DFT results

Calculations on a pair made of silicon incorporated on the aluminum sublattice and a missing aluminum atom in α-aluminum oxide (energetically preferred configuration in each charge state) with HSE06 (remark: not checked against measurements) yield a transition level above valence band (0/-1) of 1.33 eV, a pressure coefficient of the transition level's height above the valence band (0/-1) of 0 meV/GPa and a pressure coefficient of the transition level's depth below the conduction band (0/-1) of 51 meV/GPa.

Calculations on the reaction O-Ru(EtCp)* + H2O → O-Ru(OH)* + EtCpH (co-reactant's ligand exchange; following O-H* + Ru(EtCp)(dmpd) → O-Ru(EtCp)* + Hdmpd; the grafted Ru is bonded to one O and one OH of the surface; dmpd = 2,4-dimethylpentadienyl) on α-cristobalite SiO2(101) with 4.9 single Si-OH groups per nm² (periodic surface cell, 1.63 nm²) with transition-state theory on ωB97M-V//r²SCAN+rVV10 (remark: r2SCAN+rVV10 missed its lab check on barriers; a lower path may exist; a spin crossing wasn't calculated; the products lie above the transition state) yield a log10 of the rate constant of crossing the barrier in s⁻¹ (from the adsorbed state, 300 °C) of -0.1 and a log10 of the rate constant of crossing the barrier in s⁻¹ (from the adsorbed state, 400 °C) of 1.7.

Calculations on one impact of a neutral 15 eV He atom on bare W(100) surface (projectile launched perpendicular to the surface, aimed to miss one top-layer tungsten atom by 1.29 Å and another by 1.64 Å, 0 K target, depths taken from the highest host atom, negative above it) with r²SCAN molecular dynamics (remark: one trajectory, not a mean) yield a gain in potential energy (at 0.5 fs) of 0.05 eV, a gain in potential energy (at 2.9 fs) of 0.19 eV, a gain in potential energy (at 5.4 fs) of 0.55 eV, a gain in potential energy (at 7.8 fs) of 1.50 eV, a gain in potential energy (at 10.5 fs) of 4.79 eV and a gain in potential energy (at 13.7 fs) of 7.44 eV.

Calculations on an isolated neutral P–Sn atom pair (μ < 0 if Sn is δ−, lowest-energy electronic solution found) with scalar-relativistic r²SCAN yield a dipole moment (2 Å apart) of 2.02 D and a dipole moment (2.2 Å apart) of 1.66 D.

Calculations on an In atom (bonded to 6 O at 2.11 to 2.24 Å) in a-InGaO (In:Ga = 1:1) (melt-quench model no. 2, without defects) with r²SCAN with semicore states (remark: such values missed their lab check, which had only other elements; a learned potential made the glass) yield a quadrupole coupling C_Q of ¹¹⁵In of -110 MHz.

With PBEsol, we obtain for carbon incorporated on the boron sublattice in h-boron nitride (at the measured lattice, charge +1, D3h symmetry) a mean distance from C to 3 N neighbours (for the defect's C) of 1.372 Å.

Calculations on the reaction O-H* + Ru(EtCp)(NC4H4) → O-Ru(NC4H4)* + EtCpH (Ru(EtCp)(NC4H4) = (ethylcyclopentadienyl)(pyrrolyl)ruthenium) on amorphous TiO2 surface with an OH density of 4.1 nm⁻² (simulation cell cross-section 1.46 nm²) with rev-vdW-DF2//r²SCAN+rVV10 (remark: not checked against measurements; one patch of a glass that a learned potential made) yield a reaction energy (from the separated reactants to the adsorbed products) of 0.09 eV.

Calculations on tetragonal P42/nmc ZrO2 with Al substituting 6.25% of the cation sites and charge-compensating vacancies on 1.56% of the O sites (on a (111) polar-phase template at +1% epitaxial strain, in its own energetically favored orientation, one Zr30Al2O63 quasirandom configuration) with PBEsol (remark: not checked against measurements; the tetragonal cell is distorted, and is tetragonal only on average) yield a mean optical permittivity of 5.41.

With ωB97M-V//ωB97X-D3(BJ), we obtain for the gas-phase dissociative electron attachment e⁻ + MoF5(NHtBu) → MoF4(NHtBu) + F⁻ (remark: not checked against measurements) a thermochemical threshold energy at 0 K of -0.27 eV.

Calculations on gaseous Ge(vinyl)2 (name: divinylgermanium) with r²SCAN-D4//ωB97X-D3(BJ) (remark: not checked against measurements) yield a vertical ionization energy of 8.15 eV, an adiabatic ionization energy of 7.68 eV, a vertical electron affinity of 1.05 eV, an adiabatic electron affinity of 1.22 eV and an anion vertical detachment energy of 1.21 eV.

Calculations on Al on the Si site at the (114)[1-10] symmetric tilt grain boundary in C11b WSi2 (solute swapped for a Si atom 0.2 Å from the plane of the boundary, one per 0.82 nm² of boundary area) with r²SCAN (remark: not checked against measurements) yield a segregation energy from a substitutional site in bulk WSi2 (negative if bound) of 0.09 eV.

Calculations on nitrogen incorporated in place of oxygen in an amorphous In-Ga-O network (In-to-Ga ratio of 2 to 1) (in place of an O atom that was bonded to four In atoms at 2.14, 2.16, 2.20 and 2.38 Å) with HSE06 (remark: a learned potential made the glass; not checked against measurements, and a related check on crystals missed; one site in one model) yield a transition level above valence band (+1/-1) of 1.84 eV.

With RPBE + transition-state theory with r²SCAN vibrations, we obtain for LaSi2 in I41/amd (stoichiometric crystal) (remark: the same calculation in r2SCAN missed its lab check on diffusion in compounds; leaves out a mechanism that could be faster; a lower path may exist) a Arrhenius activation energy at 300 °C of the net-transport (not tracer) diffusivity of La (in the basal plane) of 3.16 eV, a log10 of the net-transport (not tracer) diffusivity of La in cm²/s at 100 °C (in the basal plane) of -43.9, a log10 of the net-transport (not tracer) diffusivity of La in cm²/s at 300 °C (in the basal plane) of -29.0 and a log10 of the net-transport (not tracer) diffusivity of La in cm²/s at 400 °C (in the basal plane) of -24.8.

Calculations on the abstraction reaction CrO2Cl2 + H → CrO2Cl + HCl in the gas phase with transition-state theory with Eckart tunneling on CCSD(T)//ωB97X-D3(BJ) (remark: not checked against measurements; its basis overbinds saddles with such heavy atoms, so the barrier is probably too low) yield a log10 of the rate constant in cm³ molecule⁻¹ s⁻¹ (100 °C, high-pressure limit) of -13.6, a log10 of the rate constant in cm³ molecule⁻¹ s⁻¹ (200 °C, high-pressure limit) of -12.9, a log10 of the rate constant in cm³ molecule⁻¹ s⁻¹ (300 °C, high-pressure limit) of -12.4 and a log10 of the rate constant in cm³ molecule⁻¹ s⁻¹ (400 °C, high-pressure limit) of -12.1.

Calculations on interstitial H (charge 0; as H on metal; nearest metals Zn at 1.8 Å, Zn at 1.8 Å, Ga at 2.4 Å, Ga at 2.7 Å and Zn at 3.0 Å) in amorphous In-Ga-Zn oxide (In:Ga:Zn = 1:3:6) with LAK on r²SCAN geometries (remark: not checked against measurements; a learned potential made the glass; the structure isn't a minimum in HSE06; this form is never the stable one in HSE06) yield a standard deviation of the whole ESR pattern from In, Ga and H hyperfine splittings of 14.7 mT, a standard deviation of the whole ESR pattern from In, Ga and H hyperfine splittings (without the nucleus that adds most) of 1.7 mT and a participation ratio of the spin (as a share of a cell of about 150 atoms) of 0.050.

Calculations on Cl on O's site in amorphous In-Zn oxide (In:Zn = 2:1) (Fermi level at the conduction band minimum, against ½Cl2 and ½O2) with DD-PBE0 (remark: a learned potential made the glass; not checked against measurements; the sites that gave a value needn't be typical; some sites trap no further electrons; some of its traps are shallow in r2SCAN, and may ionise in a larger cell) yield a standard deviation over sites of the formation energy (charge -1) of 0.75 eV.

With r²SCAN on r²SCAN+rVV10 geometries, we obtain for intact adsorbed BuSH on bare Rh(111) (coverage 1.01 per nm²) (remark: at best metastable, as a reacted form is lower) a work function with the adsorbate of 3.85 eV.

With LAK on r²SCAN geometries, we obtain for an O atom (neighbours Ga at 1.87 Å (which has 4 O), In at 2.13 Å (4 O), In at 2.28 Å (6 O), In at 2.40 Å (6 O); H at 2.15 Å; 2.15 Å from the defect) at an O vacancy holding one H (charge -1; as H on metal; the missing O was bonded to 2 In and 2 Ga; nearest metals In at 1.5 Å, Zn at 1.7 Å, In at 2.3 Å, Ga at 2.8 Å and Ga at 3.7 Å) in amorphous In-Ga-Zn oxide (In:Ga:Zn = 4:2:3) (remark: such values missed their lab check; a learned potential made the glass; metals trap two of the electrons, and in HSE06 such forms are almost never as stable as charge +1) a quadrupole coupling C_Q of ¹⁷O of 3.20 MHz and a field-gradient asymmetry η of 0.89.

With r²SCAN + T-matrix and Boltzmann transport, we obtain for fluorine incorporated on the oxygen sublattice in cubic indium(III) oxide (defect charge +1, concentration 1e20 cm⁻³, carrier-phonon scattering not included) (remark: this method missed its lab check on dopants that give free carriers; the defect's scattering is probably a little low; the change in the bonds probably reaches beyond the atoms calculated) a lattice thermal conductivity at 300 K (with only the defect's force-constant change) of 13.1 W/(m K).

Calculations on a Zn atom (bonded to 4 O; 2.48 Å from the defect) at interstitial H (charge -1; as a hydroxyl; nearest metals Zn at 2.4 Å, Zn at 2.5 Å, In at 2.6 Å, In at 2.8 Å and In at 3.0 Å) in amorphous In-Ga-Zn-O (In:Ga:Zn = 2:1:1) with r²SCAN (remark: not checked against measurements; a learned potential made the glass; metals trap two of the electrons, and in HSE06 such forms are almost never as stable as charge +1; without the cell's charged background, about 0.2 eV higher per unit of positive charge; with the core hole its sign may differ) yield an initial-state Zn 1s binding-energy shift (relative to its element's mean in the defect-free film) of -0.25 eV and an initial-state Zn 1s binding-energy shift (relative to the same atom without the defect) of 0.01 eV.

With r²SCAN, we obtain for an O atom (bonded to 2 In, 1 Ga and 1 Zn; 3.08 Å from the defect) at an O vacancy holding two H (charge +2; as one H on metal and a hydroxyl; the missing O was bonded to 2 Ga and 1 Zn; nearest metals Ga at 1.8 Å, Ga at 1.9 Å, Zn at 2.5 Å, Zn at 3.9 Å and Ga at 3.9 Å) in amorphous InGaZnO4 (a-InGaZnO4) (remark: such values missed their lab check; a learned potential made the glass) a quadrupole coupling C_Q of ¹⁷O of 2.77 MHz and a field-gradient asymmetry η of 0.30.

Calculations on Co at the coincidence interface of Ru(0001) with N-terminated WC-type TaN(0001) (one solute atom per 1.01 nm², matched at 16:13 surface cells, rotated by 13.9°, TaN strained by 2.2% and 2.2%) with r²SCAN (remark: this method missed its lab check; an idealized interface, with no sites tried inside the TaN; the fracture surfaces are metastable) yield a Rice-Wang change in the work of separation per solute atom (negative if embrittling) (solute on the TaN fracture surface) of 0.01 eV and a change in the work of separation per area (solute on the TaN fracture surface) of 0.00 J/m².

With ωB97M-V//r²SCAN+rVV10, we obtain for Hf(NEtMe)4 adsorbed on Ge(100)-(2×1), with one H on each dimer atom (coverage 0.39 per nm², intact) (remark: not checked against measurements) an adsorption energy (negative if bound) of -0.93 eV.

With r²SCAN+rVV10, we obtain for the reaction Hf(CH3CN)2* + 4 F* → Hf vacancy + HfF4(CH3CN)2(g) at a top Hf atom (originally bonded to already come out onto the surface, 6.3 Å from its site, and has 6 F) on fluorinated (-111) facet of m-HfO2 carrying 18.3 F per square nanometre (rebuilt surface structure, A_cell = 1.31 nm²) (remark: not checked against measurements; the surface has many rebuilt forms, and lower ones may exist; the surface is metastable, as it has a lower form) a desorption energy of the etch product of 4.44 eV.

With r²SCAN, we obtain for the (111) facet of cobalt aluminide (CoAl) in No. 221 (relaxed 1×1 slab with Al and Co terminations, thickness 16.3 Å, interlayer spacing at the cut 0.81 Å, Co-terminated surface, Al at a depth of 2.36 Å from the outermost atom) (remark: r2SCAN probably overstates the clean faces' magnetism) an outward displacement from the bulk site of -0.04 Å, a lateral displacement from the bulk site of 0.00 Å, a Bader charge of 2.02 e, a shortest Al-Co distance of 2.363 Å and an atomic magnetic moment of 0.00 μB.

Calculations on the reaction CH3* + H* → CH4(g) (recombinative desorption) at neighbouring atoms of two dimers in one row (Si-CH3 and Si-H) on Si(001)-(2×1):H surface, apart from the reacting sites (periodic surface cell, 2.36 nm²) with ωB97M-V//r²SCAN+rVV10 (remark: not checked against measurements; a state with two lone dangling bonds may have a lower, spin-polarized form) yield a reaction energy (to the separated products) of 2.48 eV, a reaction energy (to the adsorbed products, before desorption) of 2.36 eV and a desorption energy of the gaseous product of 0.12 eV.

With r²SCAN, we obtain for an O vacancy holding one H in amorphous In-Sn-Zn oxide (In:Sn:Zn = 3:1:2) (remark: a learned potential made the glass; not checked against measurements; the RPA puts such levels lower in energy; some of its traps are shallow in r2SCAN, and may ionise in a larger cell) a standard deviation over sites of the transition level (+1/-1) of 0.37 eV and a standard deviation over sites of the transition level (+1/-1, after any downhill hop at each charge) of 0.33 eV.

With CCSD(T)//ωB97X-D3(BJ), we obtain for the AlFCl + Cl⁻ channel of DEA to gaseous AlFCl2 (remark: not checked against measurements) a thermochemical threshold energy at 0 K of 1.46 eV.

Calculations on Co substituting for Ru at the Σ5 (310)[001] symmetric tilt grain boundary in CsCl-type RuAl (3.55 solute atoms per nm²) with PBEsol + Landauer transport (remark: the same calculation in r2SCAN missed its lab check on pure metals' clean boundaries; what a magnetic solute adds depends strongly on the functional; may not be converged) yield a specific resistance of one spin channel alone (spin up) of 4.23 fΩ m² and a specific resistance of one spin channel alone (spin down) of 4.08 fΩ m².

Calculations on interstitial oxygen diffusion in hexagonal close-packed ruthenium metal (path: the lowest for long-range travel along one line) with r²SCAN (remark: the same calculation in PBEsol missed its lab check) yield a lowest principal value of the saddle's elastic dipole less the ground state's orientation average (positive if it expands the crystal) of -20.9 eV, a middle principal value of the saddle's elastic dipole less the ground state's orientation average (positive if it expands the crystal) of 9.6 eV and a highest principal value of the saddle's elastic dipole less the ground state's orientation average (positive if it expands the crystal) of 9.6 eV.

With r²SCAN, we obtain for InGaZnO4:La (R3m, 25% substitution on the In site, [La] = 3.1×10²¹ cm⁻³) (gallium and zinc occupying different crystal layers, neutral dopant superlattice, r2SCAN cell parameters of the undoped host, SOC excluded) (remark: not checked against measurements) a number of free carriers per dopant in the host's bands of 0.00.

Calculations on the Nb(SH)2⁻ + SH channel of dissociative attachment to Nb(SH)3 in the gas phase with PBE0-D3(BJ)//ωB97X-D3(BJ) (remark: not checked against measurements; a ground state's spin is unsure; the neutral has a lower form) yield a thermochemical threshold energy at 0 K of 2.05 eV.